Calculations on a surface O atom (bonded to 2 Al, and to Mo of the adsorbate; 0.1 Å below the adsorbate-free surface's top heavy atom; one of 2 alike) beside the adsorbed product of the step O-H* + O-MoF5* → (O)2MoF4* + HF (earlier: MoF6 binds at O-H and loses F as HF) on α-Al2O3 (0001) (hydroxylated, bridging OH: 15.3 nm⁻²) (at a coverage of 0.73/nm²) with r2SCAN+rVV10 (remark: the product may have lower forms) yield a shortest bond length O-Al of 1.86 Å, a longest bond length O-Al of 1.96 Å and a bond length O-Mo (to the adsorbate) of 1.85 Å.